At the AM05 level, mercury indium sulfide (Fd-3m) shows a lattice constant a of 10.898 Å. Experimentally, it has a = 10.812 Å (spinel).